We ran r²SCAN with HSE06 band edges on a Bi_{Zn} center in ZnInGaO₄ (IGZO) (space group R3m) (remark: spin-orbit coupling matters here, and is left out; an unsure finite-size correction; the host's gap may be too narrow) and found that its charge-state transition level (3+/2+) referenced to the VBM is 0.68 eV and its charge-state transition level (3+/2+) under the CBM is 2.35 eV. We ran r²SCAN+rVV10+SOC on In on Sn's site in free-standing monolayer 1T-SnS2 (remark: the same atoms are lower as another defect; such values missed their lab check) and found that its charge-state transition level (2+/+) referenced to the VBM is -0.61 eV, its charge-state transition level (2+/+) under the CBM is 2.56 eV and its ε(+2/+1) vs. vacuum is -7.72 eV. We ran HSE06 on a Nᵢ center in cadmoselite (cadmium(II) selenide) (remark: a lower state may be missing; spin-orbit coupling matters here, and is left out; a charge may not be stable; this method missed its lab check) and found that its charge-state transition level (0/-) referenced to the VBM is 1.56 eV and its charge-state transition level (0/-) under the CBM is 0.02 eV. When substrate-free 1L 2H-MoSe₂ with one P adatom is calculated with rev-vdW-DF2 (remark: the same atoms are lower as another defect; such values missed their lab check), the charge-state transition level (+/0) referenced to the VBM is 0.06 eV, the charge-state transition level (+/0) under the CBM is 1.44 eV, the ε(+1/0) vs. vacuum is -5.48 eV, the charge-state transition level (0/-) referenced to the VBM is 1.20 eV, the charge-state transition level (0/-) under the CBM is 0.29 eV and the ε(0/-1) vs. vacuum is -4.33 eV. We ran r²SCAN+rVV10+SOC on freestanding 1T-HfS₂ monolayer with one Cl adatom (remark: one charge is never the lowest in HSE06 (negative U); such values missed their lab check) and found that its charge-state transition level (+/0) referenced to the VBM is 0.86 eV, its charge-state transition level (+/0) under the CBM is 0.71 eV, its ε(+1/0) vs. vacuum is -5.78 eV, its charge-state transition level (0/-) referenced to the VBM is 0.19 eV, its charge-state transition level (0/-) under the CBM is 1.37 eV and its ε(0/-1) vs. vacuum is -6.45 eV. When Cd on Ga's site next to a vacancy of N in wurtzite GaN (space group P63mc) (net spin 0 μB at charge +2 and 1 μB at charge +1) is calculated with HSE06 (remark: one charge is never the lowest (negative U)), the charge-state transition level (2+/+) referenced to the VBM is 0.68 eV and the charge-state transition level (2+/+) under the CBM is 2.54 eV. We ran DD-r²SCAN on a W_{Ga} center in β-gallia (on the Ga site with 6 O neighbours at a mean 2.00 Å, net spin 2 μB at charge +1 and 3 μB at charge 0) and found that its charge-state transition level (+/0) referenced to the VBM is 4.60 eV and its charge-state transition level (+/0) under the CBM is 0.94 eV. We ran r²SCAN with HSE06 band edges on a Taᵢ center in BN (boron nitride) (space group F-43m) (remark: a lower state may be missing; not converged with the cell's size; spin-orbit coupling matters here, and is left out; less sure for a partly filled d or f shell; the host's gap may be too narrow) and found that its charge-state transition level (+/-) referenced to the VBM is 4.29 eV and its charge-state transition level (+/-) under the CBM is 1.50 eV. When an Ir_{Al} center in wurtzite aluminium nitride (space group P6₃mc) is calculated with r²SCAN with HSE06 band edges (remark: spin-orbit coupling matters here, and is left out; less sure for a partly filled d or f shell; a charge may not be stable; an unsure finite-size correction; the host's gap may be too narrow), the charge-state transition level (3-/4-) referenced to the VBM is 5.55 eV and the charge-state transition level (3-/4-) under the CBM is 0.04 eV. When N on C's site in C (space group Fd-3m) (in its lowest form at each charge) is calculated with r²SCAN, the charge-state transition level (+/0) referenced to the VBM is 2.80 eV, the pressure coefficient of the (+1/0) transition level relative to the valence band maximum is 11 meV/GPa and the pressure derivative of the (+1/0) level depth below the conduction-band minimum is -6 meV/GPa. Experimentally, C (diamond, Fd-3m) has a defect level below the conduction band of 1.7 eV (for N, donor, deep level). We ran HISS on B on Si's site next to Zn on Si's site in diamond cubic Si (space group Fd-3m) (net spin 1 μB at charge 0 and 0 μB at charge -1) (remark: the spin is unsure; this method missed its lab check) and found that its charge-state transition level (0/-) referenced to the VBM is 0.34 eV and its charge-state transition level (0/-) under the CBM is 1.07 eV. We ran rev-vdW-DF2 on intralayer interstitial Co in free-standing monolayer MoTe₂ (2H phase) (remark: such values missed their lab check) and found that its charge-state transition level (0/-) referenced to the VBM is 0.78 eV, its charge-state transition level (0/-) under the CBM is 0.33 eV, its ε(0/-1) vs. vacuum is -4.30 eV, its charge-state transition level (-/2-) referenced to the VBM is 2.26 eV, its charge-state transition level (-/2-) under the CBM is -1.15 eV and its ε(-1/-2) vs. vacuum is -2.82 eV. We ran HSE06 on an As_{Ga} center in zinc-blende gallium(III) phosphide (remark: a charge may not be stable) and found that its charge-state transition level (0/-) referenced to the VBM is 2.16 eV and its charge-state transition level (0/-) under the CBM is 0.10 eV. When a nearest-neighbor C_{O}–C_{O} pair in baddeleyite (zirconium oxide) (in its lowest form at each charge) is calculated with HSE06 (remark: not checked against measurements), the charge-state transition level (2+/+) referenced to the VBM is 3.54 eV, the pressure coefficient of the (+2/+1) transition level relative to the valence band maximum is -9 meV/GPa and the pressure derivative of the (+2/+1) level depth below the conduction-band minimum is 6 meV/GPa. When a B_{As} center in zinc-blende gallium(III) arsenide (space group F-43m) is calculated with DD-RSH-CAM (remark: spin-orbit coupling matters here, and is left out; may be too deep), the charge-state transition level (-/2-) referenced to the VBM is 0.49 eV and the charge-state transition level (-/2-) under the CBM is 1.08 eV. Measurements on GaAs (F-43m) find a defect level above the valence band of 78 meV (for B, double acceptor, first level, B on As site) and a defect level above the valence band of 203 meV (for B, double acceptor, second level, B on As site). We ran r²SCAN+rVV10+SOC on an adatom of W on free-standing monolayer WS2 (2H) under 2% biaxial compression (remark: the same atoms are lower as another defect; such values missed their lab check) and found that its charge-state transition level (+/0) referenced to the VBM is 0.36 eV, its charge-state transition level (+/0) under the CBM is 1.40 eV, its ε(+1/0) vs. vacuum is -5.29 eV, its charge-state transition level (0/-) referenced to the VBM is 1.91 eV, its charge-state transition level (0/-) under the CBM is -0.15 eV and its ε(0/-1) vs. vacuum is -3.74 eV. We ran DD-RSH-CAM on a Siᵢ center in cubic zinc(II) selenide (remark: a lower state may be missing; the guest may have taken a host atom's site; this method missed its lab check) and found that its charge-state transition level (4+/2+) referenced to the VBM is 0.96 eV and its charge-state transition level (4+/2+) under the CBM is 2.12 eV. When a Rh_{Mg} center in MgO (magnesia) (space group Fm-3m) is calculated with DD-RSH-CAM (remark: less sure for a partly filled d or f shell; the host's gap may be too wide), the charge-state transition level (2+/+) referenced to the VBM is 1.71 eV, the charge-state transition level (2+/+) under the CBM is 6.82 eV, the charge-state transition level (+/0) referenced to the VBM is 4.80 eV, the charge-state transition level (+/0) under the CBM is 3.72 eV, the charge-state transition level (0/-) referenced to the VBM is 5.57 eV and the charge-state transition level (0/-) under the CBM is 2.96 eV. When F on O's site next to a vacancy of Zn in wurtzite ZnO (space group P63mc) (in its lowest form at each charge) is calculated with HSEsol (remark: not checked against measurements), the charge-state transition level (+/0) referenced to the VBM is 0.28 eV, the pressure coefficient of the (+1/0) transition level relative to the valence band maximum is -18 meV/GPa and the pressure derivative of the (+1/0) level depth below the conduction-band minimum is 32 meV/GPa. When substitutional Se on the In site in freestanding InSe monolayer is calculated with dielectric-dependent range-separated hybrid r²SCAN (remark: such values missed their lab check), the charge-state transition level (+/0) referenced to the VBM is 0.98 eV, the charge-state transition level (+/0) under the CBM is 2.20 eV, the ε(+1/0) vs. vacuum is -5.97 eV, the charge-state transition level (0/-) referenced to the VBM is 1.58 eV, the charge-state transition level (0/-) under the CBM is 1.60 eV and the ε(0/-1) vs. vacuum is -5.37 eV. When a W_{Y} center in trigonal yttrium oxide fluoride is calculated with HSE06 (remark: spin-orbit coupling matters here, and is left out; less sure for a partly filled d or f shell; the host's gap may be too narrow), the charge-state transition level (-/2-) referenced to the VBM is 5.41 eV and the charge-state transition level (-/2-) under the CBM is 1.22 eV. When interstitial H next to interstitial N in monoclinic HfO2 (space group P21/c) (net spin 0 μB at charge +2 and 1 μB at charge +1, in a metastable form at charge +1) is calculated with HISS (remark: one charge is never the lowest (negative U); this method missed its lab check), the charge-state transition level (2+/+) referenced to the VBM is 5.76 eV and the charge-state transition level (2+/+) under the CBM is 0.82 eV. We ran HSE06 on an As_{Si} center in Si₂CN₄ (silicon carbodiimide nitride) (space group Aea2) (remark: the host's gap may be too narrow; this method missed its lab check) and found that its charge-state transition level (+/-) referenced to the VBM is 2.63 eV and its charge-state transition level (+/-) under the CBM is 3.18 eV. When a Re_{Si} center in alpha-quartz silicon dioxide (space group P3₂21) (net spin 1 μB at charge +2 and 2 μB at charge +1) is calculated with HISS (remark: this method missed its lab check), the charge-state transition level (2+/+) referenced to the VBM is 1.94 eV and the charge-state transition level (2+/+) under the CBM is 7.04 eV.